Calculated properties

α-quartz silicon(IV) oxide, F–H complex (F_O–H_i), charge -1, spin 1/2, about C1 symmetry, nucleus: O with 2 Si at 1.60 to 1.66 Å, 1.66 Å from the atom with the most spin / HSE06 (remark: this charge is never the stable one) / isotropic ¹⁷O HFCC: -53.7 MHz / b(¹⁷O) in A∥ = a + 2b: -13.8 MHz / ¹⁷O quadrupolar coupling constant CQ: -4.78 MHz / ηQ: 0.41 / Voronoi atomic spin population ρ: 0.086 electrons / s-projected spin magnetization within the atom's PAW sphere: 0.006 electrons